DFT results

V2RhPt5 intermetallic [Pbam], Ni_Pt defect (site 1 of 3), sublattice concentration 1/20
functional: DFT (PBEsol)
N(E) within ~0.4 eV of E_F: 1.050 states/eV per atom
spin polarisation near the Fermi level: 54.27 %
total spin moment m_s of the cell: 7.053 μB
largest local spin magnetic moment μ_spin: 1.197 μB

Si6GeSn5 [Cm], Bi_Sn defect (site 3 of 5), sublattice concentration 1/15
functional: DFT (PBEsol)
N(E) within ~0.4 eV of E_F: 0.173 states/eV per atom

barium iron rhodium phosphide (BaFeRhP2) [I-4m2]
functional: DFT (PBEsol)
N(E) within ~0.4 eV of E_F: 0.504 states/eV per atom

CaLa2CBi [P4/mmm], B substituting for C, 25% B
functional: DFT (PBEsol)
N(E) within ~0.4 eV of E_F: 0.574 states/eV per atom

palladium triphosphide (PdP3) [Im-3]
functional: r2SCAN+rVV10
N(E) within ~0.4 eV of E_F: 0.380 states/eV per atom

IrAl3 intermetallic [P6_3/mmc], Li_Ir defect, with 5.56% lithium
functional: DFT-LDA
N(E) within ~0.4 eV of E_F: 0.240 states/eV per atom

ruthenium rhodium telluride (RuRhTe4) [P2_1/c], neutral V_Te defect (next to 2 Rh, 1 Ru and 1 Te), supercell of 24 atoms
functional: r2SCAN+SOC
N(E) within ~0.4 eV of E_F: 0.379 states/eV per atom

Co5NiAg2 intermetallic [Cm], Au_Ag defect (next to 2 Ag and 11 Co), sublattice concentration 1/6
functional: HSE06 hybrid DFT
remark: doubtful: the cells may be in different spin or electronic states, so their differences needn't come from the stated change
N(E) within ~0.4 eV of E_F: 0.256 states/eV per atom
spin polarisation near the Fermi level: -20.92 %
total spin moment m_s of the cell: 31.89 μB
largest local spin magnetic moment μ_spin: 2.154 μB

MgNbGa2 intermetallic [P4/mmm], neutral V_Mg defect, supercell of 32 atoms
functional: HSE06 hybrid DFT
N(E) within ~0.4 eV of E_F: 0.341 states/eV per atom

niobium platinum germanide (Nb6PtGe) [Pm-3], neutral Nb_Pt defect, supercell of 32 atoms
functional: r2SCAN meta-GGA
N(E) within ~0.4 eV of E_F: 1.010 states/eV per atom

Mg3Y4Ga [P4/mmm], Ag substituting for Mg (next to 6 Mg and 8 Y), 1 in 12
functional: DFT (PBEsol)
N(E) within ~0.4 eV of E_F: 0.904 states/eV per atom

TaPtCuZn intermetallic [F-43m], Fe_Pt defect, sublattice concentration 1/8
functional: r2SCAN meta-GGA
N(E) within ~0.4 eV of E_F: 0.465 states/eV per atom

Nb15In intermetallic [Pm-3m], neutral O_i defect, supercell of 32 atoms
functional: HSE06 hybrid DFT
N(E) within ~0.4 eV of E_F: 0.816 states/eV per atom

LaRhPdSbAs [P4/nmm]
functional: HSE06 hybrid DFT
N(E) within ~0.4 eV of E_F: 0.305 states/eV per atom

barium magnesium silicide (Ba2Mg6Si3) [P-62m]
functional: r2SCAN meta-GGA
N(E) within ~0.4 eV of E_F: 0.357 states/eV per atom

W2Mo2Si6GeC9 [Cm], two widely spaced dopants
functional: r2SCAN meta-GGA
N(E) within ~0.4 eV of E_F: 0.363 states/eV per atom

gold silicide (Au6Si) [P4/mmm], neutral V_Si defect, supercell of 28 atoms
functional: DFT (PBEsol)
N(E) within ~0.4 eV of E_F: 0.308 states/eV per atom

Ti8C3N2 [C2/m]
functional: HSE06 hybrid DFT
N(E) within ~0.4 eV of E_F: 0.347 states/eV per atom

L12 VRh3, Ag_Rh defect, sublattice concentration 1/24
functional: r2SCAN meta-GGA
N(E) within ~0.4 eV of E_F: 0.722 states/eV per atom

FeCoNi2 intermetallic [P4/mmm], neutral V_Co defect, supercell of 32 atoms
functional: r2SCAN meta-GGA
N(E) within ~0.4 eV of E_F: 0.613 states/eV per atom
spin polarisation near the Fermi level: -55.33 %
total spin moment m_s of the cell: 45.48 μB
largest local spin magnetic moment μ_spin: 3.037 μB

Ga3Al5N7As [Cm], Sn_Ga defect (site 1 of 3), sublattice concentration 1/6
functional: r2SCAN-L
N(E) within ~0.4 eV of E_F: 0.077 states/eV per atom

BaCaAu2 intermetallic [P4/mmm], Sr_Ca defect, sublattice concentration 1/8
functional: HISS
N(E) within ~0.4 eV of E_F: 0.564 states/eV per atom

Pd5Ni [C2/m]
functional: r2SCAN+rVV10
N(E) within ~0.4 eV of E_F: 1.084 states/eV per atom
spin polarisation near the Fermi level: -40.93 %
largest local spin magnetic moment μ_spin: 1.256 μB

niobium platinum silicide (Nb2PtSi2) [P4/mbm], neutral Si_Pt defect, supercell of 30 atoms
functional: HSE06 hybrid DFT
N(E) within ~0.4 eV of E_F: 0.424 states/eV per atom

barium antimonide (BaSb3) [C2/m], Bi_Sb defect (3-fold site), sublattice concentration 1/24
functional: N12
N(E) within ~0.4 eV of E_F: 0.244 states/eV per atom

TiCo4Al5 intermetallic [P4/mmm]
functional: r2SCAN+rVV10
N(E) within ~0.4 eV of E_F: 0.466 states/eV per atom

Sc8C3O [R-3m], W_Sc defect (next to 3 C), sublattice concentration 1/16
functional: DFT-LDA
N(E) within ~0.4 eV of E_F: 0.724 states/eV per atom

Fe9PtPdNi [Pm], neutral Fe vacancy (next to 8 Fe, 2 Ni, 1 Pd and 1 Pt), 24-atom cell
functional: r2SCAN meta-GGA
N(E) within ~0.4 eV of E_F: 0.812 states/eV per atom
spin polarisation near the Fermi level: -67.69 %
total spin moment m_s of the cell: 51.57 μB
largest local spin magnetic moment μ_spin: 2.942 μB

TaW2Mo intermetallic [F-43m], neutral V_Mo defect, supercell of 32 atoms
functional: TM
N(E) within ~0.4 eV of E_F: 0.566 states/eV per atom

Ca5Mg4Al intermetallic [P4/mmm], neutral V_Al defect, supercell of 40 atoms
functional: HSE06 hybrid DFT
N(E) within ~0.4 eV of E_F: 0.644 states/eV per atom

Ti2RhPtCu2Al2 [P-4m2], Ga_Pt defect, sublattice concentration 1/4
functional: HSE06 hybrid DFT
N(E) within ~0.4 eV of E_F: 0.317 states/eV per atom

NbPd5 [C2/m]
functional: DFT (PBEsol)
N(E) within ~0.4 eV of E_F: 0.795 states/eV per atom